When Mn-doped 3C-SiC (F-43m) with 3.12% of the Si sites substituted (1.5×10²¹ cm⁻³) (periodic array of neutral dopants, at the undoped r2SCAN lattice, site symmetry -43m) is calculated with DFT (r2SCAN) (remark: not checked against measurements), the mean nearest-neighbor distance of Mn is 1.961 Å, the displacement of Mn from the lattice site is 0.00 Å, the magnetic moment per dopant is 3 μB and the mean nearest-neighbor distance of the replaced atom in the undoped host is 1.887 Å.